Calculated properties

| formula | space group | case | theory | remark | result | experimental value |
|---|---|---|---|---|---|---|
| N_O defect in a-In-Ga-Zn-O with a cation ratio of In:Ga:Zn = 1:1:2 | - | O site whose first coordination shell was Zn, Zn, In and Ga at 1.94, 2.00, 2.12 and 2.14 Å, respectively | HSE06 | a learned potential made the glass; not checked against measurements, and a related check on crystals missed; one site in one model | transition level above valence band (+1/-1) 1.23 eV | - |
| an extra Al atom in borosilicate glass with four B to 15 Si | - | mean over cells' lowest sites | PBEsol on r2SCAN geometries | not checked against measurements; the glass is a bond-switching model | transition level above valence band (+3/+1) 1.21 eV; transition level above valence band (+1/0) 3.74 eV | - |
| monoclinic hafnium zirconate | Pc | H interstitial defect complexed with substitutional F on the O site, ordered alloy, lowest-energy configuration for each charge state | HSE06 | not checked against measurements | transition level above valence band (0/-2) 5.09 eV; pressure coefficient of the transition level's height above the valence band (0/-2) 13 meV/GPa; pressure coefficient of the transition level's depth below the conduction band (0/-2) -2 meV/GPa | - |
| 4H-carborundum | P63mc | substitutional Rh on the Si site, lattice site of multiplicity 2 and Wyckoff letter b, bonded to 4 C, bond lengths averaging 1.89 Å | DD-RSH-CAM | less sure for a partly filled d or f shell | transition level above valence band (+1/0) 1.72 eV; transition level below conduction band (+1/0) 1.62 eV; transition level above valence band (0/-1) 2.25 eV; transition level below conduction band (0/-1) 1.09 eV; transition level above valence band (-1/-2) 2.72 eV; transition level below conduction band (-1/-2) 0.62 eV | - |
| α-As2Te3 | C2/m | H on Te's site, on the 4i site with 3 As neighbours at a mean 2.80 Å | HSE06 | a lower state may be missing; spin-orbit coupling matters here, and is left out; a charge may not be stable; this method missed its lab check | transition level above valence band (+1/-1) 0.66 eV; transition level below conduction band (+1/-1) 0.10 eV | - |
| polar orthorhombic zirconium oxide | - | substitutional Au on the Zr site | G₀W₀@r2SCAN + r2SCAN relaxation energies | spin-orbit coupling matters here, and is left out; less sure for a partly filled d or f shell; the host's gap may be too narrow; not converged with the cell's size; not checked against measurements | transition level above valence band (-1/-2) 2.87 eV; transition level above valence band (-2/-3) 3.22 eV | - |
| alpha-aluminium oxide | - | Cu interstitial defect | HSE06 | a lower state may be missing; the carriers may be the host's own; less sure for a partly filled d or f shell; the host's gap may be too narrow; this method missed its lab check | transition level above valence band (+3/+2) 0.76 eV; transition level below conduction band (+3/+2) 7.35 eV; transition level above valence band (+2/+1) 2.77 eV; transition level below conduction band (+2/+1) 5.34 eV; transition level above valence band (+1/-1) 7.22 eV; transition level below conduction band (+1/-1) 0.89 eV | - |
| gallium(III) nitride | - | F interstitial defect complexed with substitutional Al on the Ga site, most stable geometry for each charge state | r2SCAN | not checked against measurements | transition level above valence band (+1/-1) 0.09 eV; pressure coefficient of the transition level's height above the valence band (+1/-1) -11 meV/GPa; pressure coefficient of the transition level's depth below the conduction band (+1/-1) 46 meV/GPa | - |
| complex of Cl_S and an adjacent in-plane V_S in a free-standing 2H-phase WS2 monolayer | - | - | r2SCAN+rVV10 + spin-orbit coupling | such values missed their lab check | transition level above valence band (+1/0) 0.55 eV; transition level below conduction band (+1/0) 1.16 eV; transition level relative to the vacuum level (+1/0) -5.17 eV; transition level above valence band (0/-1) 1.59 eV; transition level below conduction band (0/-1) 0.12 eV; transition level relative to the vacuum level (0/-1) -4.13 eV | - |
| substitutional Nb on the Mo site next to Se vacancy in freestanding 2H-MoSe2 monolayer | - | - | r2SCAN+rVV10 | such values missed their lab check | transition level above valence band (0/-1) 0.49 eV; transition level below conduction band (0/-1) 1.08 eV; transition level relative to the vacuum level (0/-1) -5.09 eV; transition level above valence band (-1/-2) 2.20 eV; transition level below conduction band (-1/-2) -0.63 eV; transition level relative to the vacuum level (-1/-2) -3.38 eV | - |
| Sn_S point defect in suspended monolayer 1T-HfS2 | - | - | HSE06 | such values missed their lab check | transition level above valence band (-1/-2) 2.61 eV; transition level below conduction band (-1/-2) -0.43 eV; transition level relative to the vacuum level (-1/-2) -4.45 eV | - |
| tetragonal perovskite barium titanium oxide | - | substitutional Nb on the Ti site | DD-RSH-CAM | the perfect host is probably unstable at 0 K; less sure for a partly filled d or f shell; this method missed its lab check | transition level above valence band (+1/0) 3.63 eV; transition level below conduction band (+1/0) 0.73 eV | - |
| an extra Cu atom in hydrogenated amorphous silicon, with 10% H | - | mean over cells' lowest sites | DD-PBE0 on r2SCAN geometries | not checked against measurements; a learned potential made the glass; charge or spin leaves the guest in some cells | transition level above valence band (+1/0) 0.85 eV; transition level above valence band (0/-1) 0.86 eV | - |
| elemental silicon | - | N interstitial defect complexed with a substitutional As atom, most stable geometry for each charge state | HSE06 | the pair may not be bound | transition level above valence band (+2/0) 0.17 eV; pressure coefficient of the transition level's height above the valence band (+2/0) 7 meV/GPa; pressure coefficient of the transition level's depth below the conduction band (+2/0) -25 meV/GPa | - |
| germanium | - | Li interstitial defect | HSE06 + a hydrogenic model with r2SCAN's band mass | an unsure finite-size correction; a lower state may be missing; spin-orbit coupling matters here, and is left out; too shallow, from the light mass at Γ; this method missed its lab check | transition level above valence band (+1/0) 0.76 eV; transition level below conduction band (+1/0) 0.00 eV | Ge (Fd-3m): defect level below the conduction band 0.0093 eV (for Li, donor, interstitial) |
| adatom of H on free-standing monolayer MoS2 (2H) under 2% biaxial tension | - | - | HSE06 | such values missed their lab check | transition level above valence band (+1/0) 1.14 eV; transition level below conduction band (+1/0) 0.61 eV; transition level relative to the vacuum level (+1/0) -5.14 eV; transition level above valence band (0/-1) 1.96 eV; transition level below conduction band (0/-1) -0.21 eV; transition level relative to the vacuum level (0/-1) -4.32 eV | - |
| an adatom of Au on free-standing monolayer 1T-SnS2 | - | - | r2SCAN+rVV10 + spin-orbit coupling | such values missed their lab check | transition level above valence band (+2/+1) -0.81 eV; transition level below conduction band (+2/+1) 2.77 eV; transition level relative to the vacuum level (+2/+1) -7.92 eV; transition level above valence band (+1/0) 1.40 eV; transition level below conduction band (+1/0) 0.55 eV; transition level relative to the vacuum level (+1/0) -5.71 eV | - |
| gallium(III) antimonide | - | substitutional C on the Sb site | DD-RSH-CAM + a hydrogenic model with r2SCAN's band mass | an unsure finite-size correction; spin-orbit coupling matters here, and is left out; this method missed its lab check | transition level above valence band (0/-1) 0.02 eV; transition level below conduction band (0/-1) 1.00 eV | - |
| alpha-quartz silicon dioxide | - | substitutional vanadium on the Si site, most stable geometry for each charge state | HSE06 | not checked against measurements | transition level above valence band (+1/0) 2.85 eV; pressure coefficient of the transition level's height above the valence band (+1/0) 42 meV/GPa; pressure coefficient of the transition level's depth below the conduction band (+1/0) 63 meV/GPa | - |
| gallium(III) arsenide | - | H interstitial defect complexed with an As-on-Ga antisite, most stable geometry for each charge state | DD-r2SCAN | - | transition level above valence band (+1/-1) 1.05 eV; pressure coefficient of the transition level's height above the valence band (+1/-1) 6 meV/GPa; pressure coefficient of the transition level's depth below the conduction band (+1/-1) 107 meV/GPa | - |
| HfO2 | Pca21 | C on Hf's site | r2SCAN with HSE06 band edges | a charge may not be stable; the host's gap may be too narrow | transition level above valence band (-2/-3) 4.77 eV; transition level below conduction band (-2/-3) 1.31 eV | - |
| cubic diamond (carbon) | - | Pt interstitial defect | r2SCAN with HSE06 band edges | a lower state may be missing; spin-orbit coupling matters here, and is left out; less sure for a partly filled d or f shell; the host's gap may be too narrow; not converged with the cell's size | transition level above valence band (+1/0) 2.03 eV; transition level below conduction band (+1/0) 3.27 eV; transition level above valence band (0/-1) 3.31 eV; transition level below conduction band (0/-1) 1.99 eV | - |
| cristobalite-like GeSe2 | I-42d | vanadium (V, which isn't a vacancy) on Ge's site | DD-RSH-CAM | less sure for a partly filled d or f shell; this method missed its lab check | transition level above valence band (0/-1) 0.62 eV; transition level below conduction band (0/-1) 2.25 eV | - |
| β-trisilicon tetranitride | - | H interstitial defect complexed with substitutional C on the Si site, most stable geometry for each charge state | r2SCAN | not checked against measurements | transition level above valence band (+1/-1) 2.21 eV; pressure coefficient of the transition level's height above the valence band (+1/-1) 0 meV/GPa; pressure coefficient of the transition level's depth below the conduction band (+1/-1) 14 meV/GPa | - |